Rb1 Se2 Ti1(001) surface (space group No. 15), 8.3 Å thick | r²SCAN | ionization energy: 4.30 eV
Fe1 Pd2 Ru1 Sc4 (space group No. 123) | r²SCAN | lattice constant a: 3.236 Å | lattice constant c: 6.389 Å | density: 6.820 g/cm³ | mean distance to the nearest neighbour: 2.765 Å | mean distance from Ru to its 8 nearest neighbours: 2.739 Å | mean distance from Fe to its 8 nearest neighbours: 2.739 Å
La4 O12 Ti3 (space group No. 148), Te$_{Ti}$ (site 1 of 2), 1 out of 6 | PET-OMat-S (machine-learned potential) | substitution energy: 7.58 eV
Pt2 Rh5 (space group No. 139), V$_{Rh}^{0}$ (site 1 of 3), 35-atom simulation cell, Rh-rich chemical potentials | GGA-PBEsol | formation energy: 2.19 eV
Cd1 Hg1 Pb2 Sn4 Te8 (space group No. 69) | SevenNet-0 (machine-learned potential) | shear modulus (Hill average): 16.48 GPa | Young's modulus (Hill average): 42.97 GPa | highest zone-centre vibration of the computed cell: 113.1 cm⁻¹ | energy of mixing from PbSn2HgTe4 and PbSn2CdTe4 in the Pmmm structure: -2.260 meV/atom | Poisson's ratio (Hill average): 0.304 | longitudinal speed of sound in a polycrystal: 2.876 km/s
Ge1 S1 Sn1 Te1 (space group No. 6), nanosheet, N = 2 layers | HISS | computed smallest direct gap: 1.136 eV | hole mass (harmonic mean over directions): 0.192 m_e
Co1 Mn1 S3 (space group No. 11) | PET-OMat-S (machine-learned potential) | volume: 15.5 Å³/atom
As4 Ba3 In2(110) surface (space group No. 12), 12.5 Å thick | HISS+SOC | computed smallest direct gap: 1.432 eV